Computed values

Q: What does DFT (r2SCAN) give for the (101) surface of CrSb2 [Pnnm] (ending in Sb over Cr)?
A: The half the trace of the surface stress tensor (tensile positive) is -0.7 N/m.

Task: estimate the DFT (r2SCAN) result for the (100) surface of Y4Ag3Au [P4/mmm] (ending in half a plane of Y over Ag3Au).
Answer: half the trace of the surface stress tensor (tensile positive) 0.6 N/m

Task: estimate the DFT (r2SCAN) result for a (100)-oriented surface of orthorhombic MoRuP (P-terminated, with Ru beneath).
Answer: half the trace of the surface stress tensor (tensile positive) -1.1 N/m

Task: estimate the r2SCAN+rVV10 result for a (100)-oriented surface of Ba12Ga3O4 [No. 204] (terminated by a half-occupied layer of O, with 2 Ba beneath).
Answer: half the trace of the surface stress tensor (tensile positive) -0.2 N/m

Q: What does r2SCAN+rVV10 give for a (131)-oriented surface of β-SnSe (Sn-terminated, with Se beneath)?
A: The half the trace of the surface stress tensor (tensile positive) is -0.5 N/m.

Q: What does r2SCAN+U give for a (110)-oriented surface of perovskite FeTiO3 [No. 62] (Fe-terminated, with O and O beneath)?
A: The half the trace of the surface stress tensor (tensile positive) is -0.5 N/m.

Q: What does DFT (r2SCAN) give for the (0001) surface of Y3P2Se [P-3m1] (ending in half a plane of Se over Y)?
A: The half the trace of the surface stress tensor (tensile positive) is -0.2 N/m.

Task: estimate the DFT (r2SCAN) result for a (110)-oriented surface of Ti3Sn [No. 63] (TiSn-terminated, with Ti beneath).
Answer: half the trace of the surface stress tensor (tensile positive) -0.2 N/m

Q: What does DFT (r2SCAN) give for a (100)-oriented surface of CoNi5 [No. 12] (terminated by 2 Ni, with CoNi beneath)?
A: The half the trace of the surface stress tensor (tensile positive) is 1.6 N/m.

Q: What does DFT (r2SCAN) give for a (001)-oriented surface of Cs2GaH3P4O14 [No. 14] (O-terminated, with H beneath)?
A: The half the trace of the surface stress tensor (tensile positive) is 0.2 N/m.

Q: What does DFT (r2SCAN) give for a (110)-oriented surface of C15 HfW2 (terminated by a half-occupied layer of W, with HfW beneath)?
A: The half the trace of the surface stress tensor (tensile positive) is 2.9 N/m.

Q: What does DFT (r2SCAN) give for a (10-2)-oriented surface of G-La2Si2O7 [No. 14] (La-terminated, with 2 O beneath)?
A: The half the trace of the surface stress tensor (tensile positive) is -0.4 N/m.

Task: estimate the DFT (r2SCAN) result for a (100)-oriented surface of Sc7Pd2Se2 [No. 44] (Sc7Pd2Se2-terminated, with Sc7Pd2Se2 beneath).
Answer: half the trace of the surface stress tensor (tensile positive) 1.3 N/m

Q: What does r2SCAN+rVV10 give for a (10-1)-oriented surface of Sn5Te6 [No. 12] (Sn5Te6-terminated, with Sn5Te6 beneath)?
A: The half the trace of the surface stress tensor (tensile positive) is 0.5 N/m.

Q: What does DFT (r2SCAN) give for a (010)-oriented surface of CsNS2O4F2 [No. 14] (O-terminated, with O and SO2 beneath)?
A: The half the trace of the surface stress tensor (tensile positive) is 0.1 N/m.

Q: What does r2SCAN+rVV10 give for a (110)-oriented surface of C8H8DyNO9 [No. 2] (O-terminated, with 3 H beneath) (remark: 4f levels left out)?
A: The half the trace of the surface stress tensor (tensile positive) is 0.3 N/m.

Q: What does DFT (r2SCAN) give for a (10-11)-oriented surface of ZrBe5 [No. 191] (terminated by a half-occupied layer of Be, with Be and ZrBe2 beneath)?
A: The half the trace of the surface stress tensor (tensile positive) is 1.7 N/m.

Q: What does DFT (r2SCAN) give for a (01-12)-oriented surface of Ru2Pt3 [No. 166] (Ru-terminated, with Pt beneath)?
A: The half the trace of the surface stress tensor (tensile positive) is 4.4 N/m.

Task: estimate the DFT (r2SCAN) result for a (001)-oriented surface of NaGaH4 [No. 63] (H-terminated, with NaGaH2 beneath).
Answer: half the trace of the surface stress tensor (tensile positive) 0.2 N/m

Q: What does DFT (r2SCAN) give for the (101) surface of LaPd4Pt2 [I4/mmm] (ending in half a plane of La over Pt)?
A: The half the trace of the surface stress tensor (tensile positive) is 1.8 N/m.

Task: estimate the DFT (r2SCAN) result for the (111) surface of Na3NiH5 [Cmcm] (ending in Na over Na and 2 H).
Answer: half the trace of the surface stress tensor (tensile positive) 0.4 N/m

Q: What does DFT (r2SCAN) give for a (010)-oriented surface of YBiO4 [No. 15] (terminated by 2 O, with Y beneath)?
A: The half the trace of the surface stress tensor (tensile positive) is 1.2 N/m.

Q: What does DFT (r2SCAN) give for a (010)-oriented surface of CuGeF6 [No. 2] (F-terminated, with 2 F beneath)?
A: The half the trace of the surface stress tensor (tensile positive) is 0.4 N/m.

Task: estimate the DFT (r2SCAN) result for a (101)-oriented surface of BaGa4 [No. 139] (terminated by a half-occupied layer of Ba, with Ga beneath).
Answer: half the trace of the surface stress tensor (tensile positive) 1.2 N/m